compound  space group  system  theory  remark  magnetic moment per atom [μ_B/atom]  experiment
intermetallic CoNi₇  Cmmm  -  DFT-PBEsol  doubtful: it relaxed to a cell whose proportions differ from the given one's by over 8%  0.78  -
Sr2MnO2Cl2  I4/mmm  -  PBEsol+SOC  -  0.66  -
FeTe (iron telluride)  P6₃/mmc  in the PdTe lattice  DFT-PBEsol  -  1.24  -
FeO₂ (iron oxide)  P4₂nm  uniaxial [100] strain of +0.8%  hybrid DFT (HSE06)  -  0.00  -
intermetallic IrNi₅  Cmmm  biaxial ε_∥ = -1.5%, (010) plane  hybrid DFT (HSE06)  doubtful: the cell isn't fully relaxed  0.91  -
intermetallic VNi₂Sn  Fm3̄m  in the NbNi₂Sn lattice  hybrid DFT (HSE06)  -  0.61  -
rutile VO₂  -  uniaxial [110] strain of +2%  DFT (LDA)  -  0.30  -
Ni₆AgSb (nickel silver antimonide)  P6̄m2  in the Ni₆InSb lattice  PBEsol+SOC  -  0.12  -
rhombohedral LaFeO₃  -  uniaxial [0001] strain of -1%  r2SCAN-L  -  0.80  unstrained LaFeO3 (orthorhombic perovskite, Pnma): saturation moment per atom = 0.0088 μB (single crystal, in a saturating field, weak ferromagnetic moment of canted antiferromagnet, bulk)
intermetallic CoPt  P4/nmm  in the RuPt lattice  DFT-PBEsol  -  1.08  unstrained CoPt (L1_0, P4/mmm): saturation moment per atom = 0.95 μB (sample only partially ordered, neutron diffraction)
MnO (manganese oxide)  Cmc2₁  biaxial ε_∥ = -1%, (001) plane  r2SCAN+rVV10  -  0.00  -
intermetallic MnNi₇  Fm3̄m  biaxial ε_∥ = -2.25%, (001) plane  TM  -  0.98  -